Relaxed structures from a DFT study of one impact of a neutral 25 eV He atom on Si(100)-(2×1), with one Cl on each dimer atom; incident along the normal, aimed at a point 0.1 Å from the highest Si atom, on a line that passes 0.75 Å from Cl 1.9 Å above the top and 0.10 Å from Si at the top

They can include metastable forms, forms that only their symmetry keeps from distorting, and reference structures, such as a clean host or a free molecule. Many lattices were held, and may come from another functional. Learned potentials proposed many of the starting structures, and made any amorphous part.

A slab after an impact (16 Cl, 32 H and 144 Si atoms), relaxed in r2SCAN with the first 64 atoms held:
192
Lattice="10.8715 10.8715 0 -10.8715 10.8715 0 0 0 27.6" pbc="T T F"
H 0.805 0.805 2.004
H 1.913 1.913 2.004
H -1.914 3.522 2
H 3.523 3.523 2.004
H -0.804 4.632 2
H 4.63 4.63 2.004
H -4.63 6.241 2.004
H 0.804 6.24 2
H 6.241 6.241 2.004
H -3.523 7.348 2.004
H 1.914 7.35 2
H 7.348 7.348 2.004
H -7.35 8.958 2
H -1.913 8.959 2.004
H 3.522 8.958 2
H 8.959 8.959 2.004
H -6.24 10.068 2
H -0.805 10.066 2.004
H 4.632 10.068 2
H 10.066 10.066 2.004
H -4.632 11.675 2
H 0.805 11.677 2.004
H 6.24 11.675 2
H -3.522 12.786 2
H 1.913 12.784 2.004
H 7.35 12.786 2
H -1.914 14.393 2
H 3.523 14.395 2.004
H -0.804 15.503 2
H 4.63 15.502 2.004
H 0.804 17.111 2
H 1.914 18.221 2
Si 0 0 2.927
Si -2.718 2.718 2.927
Si 2.718 2.718 2.927
Si -5.436 5.436 2.927
Si 0 5.436 2.927
Si 5.436 5.436 2.927
Si -8.154 8.154 2.927
Si -2.718 8.154 2.927
Si 2.718 8.154 2.927
Si 8.154 8.154 2.927
Si -5.436 10.872 2.927
Si 0 10.872 2.927
Si 5.436 10.872 2.927
Si -2.718 13.589 2.927
Si 2.718 13.589 2.927
Si 0 16.307 2.927
Si -1.359 1.359 4.286
Si -4.077 4.077 4.286
Si 1.359 4.077 4.286
Si -6.795 6.795 4.286
Si -1.359 6.795 4.286
Si 4.077 6.795 4.286
Si -9.513 9.513 4.286
Si -4.077 9.513 4.286
Si 1.359 9.513 4.286
Si 6.795 9.513 4.286
Si -6.795 12.231 4.286
Si -1.359 12.231 4.286
Si 4.077 12.231 4.286
Si -4.077 14.948 4.286
Si 1.359 14.948 4.286
Si -1.359 17.666 4.286
Si -2.715 5.432 5.631
Si 0.005 8.149 5.632
Si 5.428 8.158 5.646
Si -8.152 10.871 5.628
Si 2.711 10.873 5.618
Si 8.15 10.878 5.647
Si -5.435 13.59 5.628
Si 0.002 13.581 5.643
Si 5.433 13.596 5.619
Si -2.719 16.304 5.618
Si 2.726 16.305 5.644
Si 0.004 19.024 5.617
Si -0.005 2.724 5.655
Si 2.711 5.441 5.656
Si -5.433 8.154 5.655
Si -2.716 10.868 5.656
Si -1.374 4.089 7.014
Si -4.054 6.781 6.997
Si 1.347 6.809 7.018
Si -6.808 9.527 6.996
Si -1.343 9.49 7
Si 4.047 9.53 6.983
Si -9.499 12.225 6.989
Si -4.091 12.243 6.996
Si 1.372 12.213 6.992
Si 6.777 12.26 6.984
Si -6.789 14.933 6.991
Si 4.096 14.937 6.993
Si -1.373 14.95 6.973
Si -4.069 17.647 6.972
Si 1.356 17.68 6.975
Si -1.339 20.374 6.973
Si -5.403 5.413 8.348
Si -10.851 10.855 8.336
Si 5.384 10.92 8.312
Si -2.739 13.618 8.346
Si 2.743 13.566 8.34
Si -5.419 16.286 8.338
Si -0.006 16.311 8.303
Si -2.687 18.993 8.306
Si 2.688 19.048 8.346
Si -0.021 5.454 8.377
Si -2.681 8.117 8.366
Si 2.701 8.189 8.372
Si 0.03 10.838 8.351
Si -5.462 10.898 8.354
Si -8.127 13.561 8.357
Si 8.116 13.609 8.369
Si 6.778 9.524 9.524
Si 1.366 4.063 9.65
Si 4.099 6.803 9.64
Si -4.073 9.51 9.62
Si -1.352 12.228 9.618
Si 9.5 12.207 9.634
Si 1.361 14.945 9.611
Si 4.077 17.662 9.617
Si -1.335 17.643 9.706
Si -1.349 6.785 9.822
Si -9.525 9.524 9.764
Si 1.363 9.524 9.814
Si -6.798 12.229 9.796
Si 4.064 12.239 9.781
Si -4.089 14.957 9.765
Si 6.782 14.952 9.805
Si -5.433 8.149 10.936
Si 5.507 8.187 10.921
Si 8.112 10.805 10.914
Si -2.711 10.869 10.939
Si 0.006 13.587 10.94
Si 2.717 16.304 10.937
Si -0.009 2.686 10.962
Si 2.743 5.438 10.96
Si -2.72 16.347 11.116
Si -0.043 19.03 11.116
Si -2.713 5.414 11.211
Si 0.023 8.146 11.214
Si -8.163 10.856 11.176
Si 2.72 10.898 11.201
Si -5.424 13.596 11.174
Si 5.403 13.602 11.186
Si 1.24 1.342 12.434
Si 4.086 4.188 12.431
Si -4.145 6.859 12.427
Si 6.996 7.103 12.373
Si 9.192 9.313 12.361
Si -6.726 9.444 12.415
Si 4.197 9.47 12.382
Si -1.419 9.582 12.428
Si 6.834 12.136 12.362
Si -4.008 12.164 12.414
Si -1.336 14.898 12.354
Si 1.406 17.642 12.353
Si -1.288 3.976 12.468
Si 1.475 6.731 12.472
Si 1.297 12.336 12.474
Si 3.965 15.013 12.469
Si 0.394 15.912 13.54
Si 2.24 3.191 13.643
Si 0.534 4.909 13.646
Si 5.146 6.064 13.59
Si 3.335 7.674 13.611
Si -3.224 8.66 13.625
Si -4.933 10.37 13.622
Si 10.223 11.158 13.584
Si -0.511 11.39 13.63
Si 8.637 12.986 13.588
Si -2.214 13.106 13.608
Si 4.916 16.82 13.626
Si 3.196 18.525 13.606
Si 2.091 14.217 13.683
Si 5.649 10.688 13.795
Cl 4.307 11.982 14.782
Cl -0.249 16.553 15.396
Cl 10.74 10.744 15.544
Cl -2.697 13.607 15.549
Cl -5.332 16.34 15.526
Cl 2.696 19.009 15.548
Cl 0.052 5.375 15.595
Cl -5.462 5.466 15.569
Cl -2.74 8.171 15.569
Cl 3.003 8.233 15.579
Cl -5.416 10.853 15.567
Cl -0.027 10.886 15.572
Cl 8.059 13.266 15.565
Cl -8.142 13.567 15.583
Cl 2.242 14.061 15.741
Cl 7.696 8.343 15.757
Si 6.578 10.072 15.99
